{"formula": "NiV2O6", "sg": "P42/mnm", "case": "(100) surface", "xc": "r2SCAN+U+rVV10", "γ_surf [J m⁻²]": 0.67}
{"formula": "Co16Si15Bi", "sg": "Fm-3m", "case": "(110) surface", "xc": "DFT-r2SCAN", "γ_surf [J m⁻²]": 0.76}
{"formula": "Tm13In2", "sg": "C2/m", "case": "(201) surface", "xc": "DFT-r2SCAN", "γ_surf [J m⁻²]": 1.09}
{"formula": "Zn3MgS4(100) slab", "sg": "Pmn21", "xc": "DFT-r2SCAN", "γ_surf [J m⁻²]": 0.53}
{"formula": "Nb5Ta4Ti2(023) slab", "sg": "P-1", "xc": "DFT-r2SCAN", "γ_surf [J m⁻²]": 2.28}
{"formula": "V5C2(31-1) slab", "sg": "C2/c", "xc": "DFT-r2SCAN", "γ_surf [J m⁻²]": 3.10}
{"formula": "HfTa2Te6", "sg": "C2/m", "case": "(20-1) surface", "xc": "r2SCAN+D4", "γ_surf [J m⁻²]": 0.14}
{"formula": "In6Bi17YO36(01-1) slab", "sg": "P1", "xc": "DFT-r2SCAN", "γ_surf [J m⁻²]": 0.47}
{"formula": "Cu8Li3(1-11) slab", "sg": "P-1", "xc": "DFT-r2SCAN", "γ_surf [J m⁻²]": 1.24}
{"formula": "Sr16Ge15SiO48(100) slab", "sg": "Fm-3m", "xc": "DFT-r2SCAN", "γ_surf [J m⁻²]": 1.21}
{"formula": "WLu2O6(11-1) slab", "sg": "P2/c", "xc": "DFT-r2SCAN", "γ_surf [J m⁻²]": 1.20}
{"formula": "Ga2Ba3O6(100) slab", "sg": "P21/c", "xc": "DFT-r2SCAN", "γ_surf [J m⁻²]": 0.39}
{"formula": "ZnMgSe2(122) slab", "sg": "Pmn21", "xc": "r2SCAN+rVV10", "γ_surf [J m⁻²]": 0.59}
{"formula": "MnHfSi(112) slab", "sg": "Pnma", "xc": "DFT-r2SCAN", "γ_surf [J m⁻²]": 2.08}
{"formula": "Hf3Ge(211) slab", "sg": "P42/n", "xc": "r2SCAN+rVV10", "γ_surf [J m⁻²]": 2.30}
{"formula": "ZnAl2Te4", "sg": "I-42m", "case": "(102) surface", "xc": "r2SCAN+rVV10", "γ_surf [J m⁻²]": 0.54}
{"formula": "Ta2HfSi6(131) slab", "sg": "C222", "xc": "DFT-r2SCAN", "γ_surf [J m⁻²]": 2.06}
{"formula": "W3Nb2Ta4(107) slab", "sg": "I4/mmm", "xc": "DFT-r2SCAN", "γ_surf [J m⁻²]": 2.93}
{"formula": "TlPd5As(001) slab", "sg": "P4/mmm", "xc": "DFT-r2SCAN", "γ_surf [J m⁻²]": 1.18}
{"formula": "PdY3(010) slab", "sg": "Pnma", "xc": "DFT-r2SCAN", "γ_surf [J m⁻²]": 1.10}
{"formula": "Al6Ca4O12S(211) slab", "sg": "I-43m", "xc": "DFT-r2SCAN", "γ_surf [J m⁻²]": 1.43}
{"formula": "PtRh(01-12) slab", "sg": "R-3m", "xc": "DFT-r2SCAN", "γ_surf [J m⁻²]": 1.92}
{"formula": "MgPd2Sb", "sg": "Fm-3m", "case": "(331) surface", "xc": "r2SCAN+rVV10", "remark": "perhaps lowered by a distortion", "γ_surf [J m⁻²]": 1.11}
{"formula": "monoclinic Al13Co4(11-1) slab", "sg": "C2/m", "case": "spin polarisation off", "xc": "DFT-r2SCAN", "γ_surf [J m⁻²]": 1.43}